First-principles data

crystal	space group	system	method	remark	result
isolated slab with 6 metal-atom layers built from bulk P42/nmc ZrO2 in the (101) orientation	-	indexed on a 3.6 × 3.6 × 5.2 Å cell, with 2 H2O taken up on each face, doped with 2 La for Zr and 1 O vacancy per 45 Å² cell, dopants in the second cation layer	PBEsol on r2SCAN+rVV10 geometries	not checked against measurements; includes a lasting rearrangement of the host; sensitive to the arrangement of H	Δ(E_vac,near − E_vac,far) on doping (faces near to and far from the dopants) -0.61 eV
hexagonal La2O3	P-3m1, no. 164	palladium interstitial defect, at the global minimum of its migration energy profile	r²SCAN	a rival form or path lies close; not checked against measurements	relaxation volume in charge state 0 25.8 Å^3
gas-phase dissociation Ti(CH2tBu)Cl3⁺ → TiCl3 + CH2tBu⁺ (rearranged)	-	-	ωB97M-V//ωB97X-D3(BJ)	not checked against measurements; the ion is at best metastable	reaction energy for dissociation at 0 K -0.71 eV
clean platinum (111) surface	-	ordered monolayer of the alkyne C6H10 (R-C≡CH → RCC* + ½ H2, R = butyl), surface density 4.28 molecules per nm², 2 in each cell	optB88-vdW on rev-vdW-DF2 geometries	not checked against measurements; includes a rearrangement of the surface	SAM formation energy per molecule vs the unfunctionalized surface and gas-phase precursor (negative if exothermic) -1.50 eV
lanthanum–scandium co-doped tetragonal ZrO2 (P42/nmc), on 6.25% and 6.25% of cation sites respectively, with 3.12% of O sites vacant as compensation	-	relaxed lattice parameters and positions (zero stress), one Zr28La2Sc2O62 SQS, no configurational averaging	PBEsol	not checked against measurements; the tetragonal cell is distorted, and is tetragonal only on average	short lattice constant of the pseudocubic cell 5.102 Å; intermediate pseudocubic lattice parameter 5.114 Å; long-axis lattice parameter of the pseudocubic cell 5.179 Å
gaseous V(NH2)2	-	name: diamidovanadium	binary-encounter-Bethe (BEB) theory on G0W0 levels//ωB97X-D3(BJ)	not checked against measurements	σ_ion (total, electron impact, 8 eV) 0.0511 Å²; σ_ion (total, electron impact, 10 eV) 0.566 Å²; σ_ion (total, electron impact, 12 eV) 1.41 Å²; σ_ion (total, electron impact, 15 eV) 2.80 Å²; σ_ion (total, electron impact, 20 eV) 5.05 Å²; σ_ion (total, electron impact, 30 eV) 7.92 Å²
GaN(10-10), with one F on each top Ga and one H on each top N	-	etch step *GaF + HF(g) → *GaF-F + H (on 1 N) (HF splitting its H-F bond), 0.99 nm² cell	rev-vdW-DF2//r2SCAN+rVV10	not checked against measurements; a higher saddle may lie on the way; the saddle covers only a later part of the step; the saddle covers only part of the step	Ea (reverse) 0.95 eV
clean anatase TiO2(101)	-	surface Ti atom (bonded to 5 O, and to F of the adsorbate; 0.8 Å below the adsorbate-free surface's top heavy atom) beside intact adsorbed CHF3, 0.86 nm⁻² coverage	r2SCAN ΔSCF on r2SCAN+rVV10 geometries	its lab check passed, but had no case like this; its calibration, in a metal, may not carry over; less sure for a transition metal in a compound	Ti 2p3/2 binding energy (referenced to the vacuum level of the adsorbate-free surface, calibrated to one measured line) 463.37 eV
the gas-phase oxidative addition RuH2(PF3)3 + Si2H6 → RuH2(SiH3)2(PF3)3	-	-	transition-state theory with Eckart tunneling on PW6B95-D3(BJ)//ωB97X-D3(BJ)	the same calculation in ωB97M-V missed its lab check on rates; overstated, as the saddle lies below the reactants; may be far slower at low pressure	log10 rate constant (cm3 molecule-1 s-1, 100 °C, high-P limit) -12.5; log10 rate constant (cm3 molecule-1 s-1, 200 °C, high-P limit) -13.1; log10 rate constant (cm3 molecule-1 s-1, 300 °C, high-P limit) -13.5; log10 rate constant (cm3 molecule-1 s-1, 400 °C, high-P limit) -13.7
SnCo	P6/mmm, no. 191	glide on (01-10) with slip vector 1/3[2-1-10], interplanar spacing 1.51 Å at the slip plane	LDA on r2SCAN geometries	not checked against measurements	unstable SFE with out-of-plane relaxation only 1454 mJ/m²
dissociation of adsorbed Al(CH2CHCH2)I into Al(CH2CHCH2)* and I* on Al-terminated NiAl(100)	-	-	r2SCAN+rVV10//rev-vdW-DF2	the same calculation in rev-vdW-DF2 missed its lab check; the top lies below the separated reactants or products	Ea from the adsorbed reactant -0.01 eV
surface reaction NHN_ads → N2_ads + H_ads on single-crystal Rh(100)	-	-	rev-vdW-DF2	not checked against measurements	ΔrE for separately adsorbed species -0.32 eV
InAlP2 (P-4m2) with 3.12% Si substitution for P (6.8×10²⁰ cm⁻³)	-	neutral dopants arranged periodically in an ordered alloy, fixed undoped r2SCAN cell, without spin-orbit interaction	HSE06 on r2SCAN geometries	not checked against measurements; one dopant per cell can't show mixed charge states	host-band free-carrier density normalised to the dopant density 0.00
hydroxylated m-HfO2(-111) slab with 2.3 singly coordinated and 2.3 bridge-bonded OH groups per nm² of surface	-	surface Hf atom (bonded to 6 O, and to O of the adsorbate; 1.6 Å below the adsorbate-free surface's top heavy atom; one of 2 alike) beside intact adsorbed SO2, 0.76 nm⁻² coverage	PBEsol ΔSCF on r2SCAN+rVV10 geometries	its lab check passed, but had no case like this; less sure for a transition metal in a compound	XPS chemical shift of Hf 4f7/2 from the substrate component 0.28 eV
2H-AlN	-	aluminum vacancy neighboring silicon replacing aluminum, charge +1, spin 3/2, about C1 symmetry, nucleus: Al with 4 N at 1.87 to 1.89 Å, 1.88 Å from the atom with the most spin	DD-PBE0 on HSE06 geometries	the ground state is unsure; the isotropic part lacks core polarization	²⁷Al isotropic hyperfine coupling constant -9.45 MHz; ²⁷Al anisotropic hyperfine constant b (A∥ = a + 2b) 0.39 MHz
first transition state of Ga-N bond breaking in the aqueous etching of GaN by HCl (modeled with the GaCl2(H2O)-NHGa(OH)2(H2O) cluster)	-	3 further explicit waters, etchant at 1 mol/L, its parts already together, a path on which the metal first binds the new group; at this point: Ga-Cl forms	ωB97M-V/SMD//B3LYP-D4	-	Wiberg bond order between the central Ga and the leaving N 0.55; charge of the central Ga in Knizia's intrinsic atomic orbital scheme 0.98 e; IAO partial charge of the leaving nitrogen atom -0.95 e; forming-bond Ga–Cl Wiberg index 0.30
Ge(001)-2x1:Cl	-	reaction SiH3(g) + Cl* → SiH3Cl(g) (abstraction by a radical) at a surface Sn atom next to Ge, surface cell area 2.56 nm²	HSE06-D3(BJ)//r2SCAN+rVV10	r2SCAN+rVV10 missed its lab check on barriers; no saddle was found	overall barrier height, largest energy difference between any state and a later, higher one, counting desorption 0.37 eV
amorphous GaZnO_x (Ga/Zn = 1/2)	-	O atom (neighbours Zn at 1.94 Å (which has 4 O), Zn at 1.99 Å (4 O), Zn at 2.00 Å (4 O), Zn at 2.00 Å (4 O)), defect-free quenched configuration #2, spectral broadening 1 eV, measured ZnO peak used as the energy calibration standard	r2SCAN with a full core hole	not checked against measurements; a learned potential made the glass	O K-edge absorption intensity at the top of peak 1 of 2 (as a cross section) 1.37 Mb; X-ray absorption cross-section σ at the 2nd of 2 O K-edge peaks 0.45 Mb
diamond cubic Si	Fd-3m	C on Si's site next to interstitial Cl, net spin 1 μB at charge 0 and 0 μB at charge -1, in a metastable form at charge -1	HSE06 + one-dimensional multiphonon theory	one charge would lose its carrier to a band; such values missed their lab check badly, and real capture can be far faster	direct multiphonon electron capture cross-section at 300 K, charge state 0 6.4e-16 cm²; direct multiphonon electron capture cross-section at 150 K, charge state 0 8.9e-17 cm²; direct multiphonon electron capture cross-section at 450 K, charge state 0 1.1e-15 cm²; Cn (300 K, direct multiphonon capture, defect charge q = 0 before capture) 1.3e-08 cm³/s; Eσ for electron capture near 300 K, initial charge state q = 0 0.05 eV
ordered Hf0.5Zr0.5O2	Pc, no. 7	tantalum replacing hafnium, polar orthorhombic phase, Hf and Zr in alternate (001) planes, charge 0, spin 1/2, about C1 symmetry, nucleus: O with 1 Ta at 2.04 Å, 1 Zr at 2.14 Å and 1 Hf at 2.15 Å, 2.04 Å from the atom with the most spin	DD-PBE0 on HSE06 geometries	-	¹⁷O A_iso 3.89 MHz; anisotropic part b of the ¹⁷O hyperfine interaction (A∥ = a_iso + 2b) -3.66 MHz; ¹⁷O CQ 2.62 MHz; net unpaired spin inside the atomic Voronoi polyhedron 0.041 electrons
the reaction Ir(EtCp)(chd)* → Ir(EtCp)* + chd* on Ir(111) precovered with 3.7 NH per nm²	-	1.61 nm² cell, chd: 1,3-cyclohexadiene	harmonic transition-state theory on RPBE//rev-vdW-DF2	the layer has a lower arrangement that the search missed; the search may have missed a lower arrangement of the layer; DFT didn't follow the whole path; may be too fast, as any rise to the separated fragments isn't counted	log10 of the reactive sticking probability at 300 °C, assuming no blocking by the layer -21.7
HfN	Fm-3m, no. 225	vacancy-assisted scandium migration, substitutional on the Hf site, paired with a Hf vacancy, chemical potentials limited by the elemental phases or spontaneous vacancy formation, competing compounds neglected	PBEsol on r2SCAN geometries	the same calculation in r2SCAN missed its lab check; diffusion in real samples may be far faster	activation energy for diffusion including vacancy formation in the hafnium-rich limit 6.72 eV; activation energy for diffusion including vacancy formation in the nitrogen-rich limit 4.82 eV
Ru(acac)2(CO)2* ⟶ Ru(CH3C(O)CHC(CH2)O)(acac)(CO)2* + H* over Ru(0001) at a precoverage of 5.0 O nm⁻²	-	1.59 nm² cell, acac: acetylacetonate	harmonic transition-state theory on optB88-vdW//rev-vdW-DF2	the same calculation in rev-vdW-DF2 missed its lab check on clean surfaces' barriers; may be too fast, as any rise to the separated fragments isn't counted	base-10 logarithm of the forward reaction rate constant in s⁻¹ at 200 °C 11.7; base-10 logarithm of the forward reaction rate constant in s⁻¹ at 300 °C 11.8; base-10 logarithm of the forward reaction rate constant in s⁻¹ at 400 °C 11.9
amorphous InZnO_x (In/Zn = 5/1)	-	In atom (bonded to 5 O at 2.04 to 2.23 Å) (the lower in coupling of 2 such), pristine, quenched model 5	r²SCAN	such values missed their lab check, which had only other elements; a learned potential made the glass	¹¹⁵In nuclear quadrupole coupling constant (C_Q) 63 MHz; EFG asymmetry parameter η 0.64